Formula  Space group  System  Functional  Remark  Result
Rh(hfac)(CO)2 adsorbed on Rh(111) precovered with 11.4 Al per nm²  -  1.57 nm² cell, hfac: hexafluoroacetylacetonate  optB88-vdW//rev-vdW-DF2  the same calculation in rev-vdW-DF2 missed its lab check on clean surfaces; the surface itself rearranges; it may split as it lands; the layer has a lower arrangement that the search missed; the search may have missed a lower arrangement of the layer  E$_{ad}$ (negative = bound) -5.60 eV
gaseous HfO(OH)2  -  name: dihydroxooxohafnium  G0W0@ωB97X-D3(BJ)//ωB97X-D3(BJ)  not checked against measurements  negative of the energy of occupied level 1 relative to vacuum, counted from the highest, degenerate levels grouped 10.4 eV; negative of the energy of occupied level 2 relative to vacuum, counted from the highest, degenerate levels grouped 10.5 eV; negative of the energy of occupied level 3 relative to vacuum, counted from the highest, degenerate levels grouped 10.6 eV; negative of the energy of occupied level 4 relative to vacuum, counted from the highest, degenerate levels grouped 11.7 eV; negative of the energy of occupied level 5 relative to vacuum, counted from the highest, degenerate levels grouped 12.2 eV; negative of the energy of occupied level 6 relative to vacuum, counted from the highest, degenerate levels grouped 12.7 eV
wurtzite GaN co-doped with Ca (12.5% of cation sites) and Ge (12.5% of cation sites)  -  single-domain, fully relaxed Ga$_{36}$Ca$_6$Ge$_6$N$_{48}$ supercell, one special quasi-random structure  r²SCAN  the same calculation in r2SCAN+rVV10 missed its lab check  piezoelectric strain constant d$_{33}$ 3.8 pm/V; piezoelectric strain constant d$_{31}$ -1.8 pm/V; piezoelectric strain constant d$_{15}$ -3.8 pm/V; d33,f piezo coefficient of a clamped thin film (c-axis direction) 2.63 pm/V
ZrSi$_2$  No. 63  vacancy-mediated Hf diffusion, substitutional on the Zr site, bound to V_Zr, lattice parameters c < a < b  optB86b-vdW on r2SCAN geometries  the same calculation in r2SCAN missed its lab check  Q at fixed vacancy concentration 5.23 eV